{"formula": "orthorhombic RaAlInTe4", "sg": "#23", "case": "uniaxial strain ε = +1.2% along [100]", "xc": "PET-MAD-S 1.6 (machine-learned potential)", "remark": "without LO-TO splitting", "ω_max(Γ) [1/cm]": 301}